Computed values

ilmenite-type zinc metatitanate(0001) by the study of adsorption in HSE06+D4 (starting from r²SCAN's structures) => HSE06-D4 adsorption energy of OH 2.28 eV